First-principles data

PET-OMat-S (machine-learned potential) predicts that Ge1 Pd1 Ti1 [P-62m] (-1% strain applied along the [1-100] axis) has an energy difference ΔE with respect to the unstrained lattice of 0.587 meV/atom and an axial stress under uniaxial loading (tensile positive) of -1.201 GPa.